## c-boron nitride, nearest-neighbor O_N–V_N pair, charge +1, spin 1/2, about Cs symmetry
r2SCAN on HSE06 geometries results
remark: this charge is never the stable one
spin population summed over all B atoms: 0.83 electrons
spin population summed over all N atoms: 0.14 electrons
spin population summed over all O atoms: 0.03 electrons